{"formula": "β-Si3N4(0001) with 6.0 NH2 and 6.0 NH per nm², after 4.0 exchanges per nm² of NH2 for F", "case": "one impact of a neutral 25 eV Ar atom, incident along the normal, aimed at a point 0.1 Å from the highest Si atom, on a line that passes 0.54 Å from H 0.8 Å above the top and 0.95 Å from N at the top, slab at 0 K, depths below the host's highest atom, negative above it", "xc": "r2SCAN molecular dynamics", "remark": "the total energy wasn't well conserved; one trajectory, not a mean", "kinetic energy of the projectile (at 1.2 fs) [eV]": 25.01, "kinetic energy of the projectile (at 7.1 fs) [eV]": 24.95, "kinetic energy of the projectile (at 13 fs) [eV]": 24.20, "kinetic energy of the projectile (at 19.1 fs) [eV]": 20.31, "kinetic energy of the projectile (at 26.2 fs) [eV]": 13.65, "kinetic energy of the projectile (at 34.8 fs) [eV]": 9.58}